First-principles data

r²SCAN gives tetragonal Sr₂PdH₄ in I4/mmm a hole mass (harmonic mean over directions) of 0.941 m_e.
MACE-MPA-0 (machine-learned potential) predicts that Sc3Si5 in P-62m has a volume of 17 Å³ per atom.
GGA-PBEsol gives rhombohedral CaGeSe₂ in R3̄m a highest zone-centre vibration of the computed cell of 228.6 cm⁻¹.
HSEsol predicts that trigonal TaSi₂C₃ in P3m1 (-1% uniaxial strain parallel to [0001]) has a theoretical band gap of 0.0 eV.
r²SCAN gives rhombohedral SrZn₂Ga in R3̄m (remark: without LO-TO splitting) a top optical phonon of 199 cm⁻¹.
r²SCAN predicts that rhombohedral ordered In₀.₂Al₀.₈P₀.₂As₀.₈ in R3m (uniaxially strained by +1.5% along [0001], zero transverse strain) has an energy relative to the unstrained cell of 2.424 meV/atom and a uniaxial stress, positive in tension of 2.189 GPa.
r²SCAN predicts that tetragonal CaSnTe₂ in P4/mmm has a volume of 33 Å³ per atom.
r2SCAN+rVV10 predicts that trigonal HfPtTi₂S₈ in P3m1 has a volume of 20 Å³ per atom.